First-principles data

Q: What does DFT-PBEsol give for beta1-trinickel silicide (+1% biaxial strain in the (110) plane)?
A: The volume per atom is 10.5 Å^3/atom.

Task: estimate the DFT-PBEsol result for K4PtP2 [R-3m].
Answer: volume per atom 32.9 Å^3/atom

Task: estimate the DFT-HSE06 result for EuHCl [P4/nmm].
Answer: largest single-site spin moment (m_max) 6.815 Bohr magnetons

Q: What does DFT-r2SCAN give for Al₃In₃Rh₂ [Pmc2₁] (at 4 GPa)?
A: The mean density of states in a window of roughly ±0.4 eV centred on E_F is 0.330 states/eV per atom.